Q: What does MS1 give for rhombohedral MgLa2CrO6 in R-3 (biaxially strained by +1.6% in the (0001) plane)?
A: The total magnetic moment per atom is 0.20 μ_B/atom.

Task: estimate the DFT-HSE06 result for orthorhombic Co2Pt2NiAl5 in Amm2 (uniaxial [010] strain of +2.4%, laterally clamped).
Answer: total magnetic moment per atom 0.27 μ_B/atom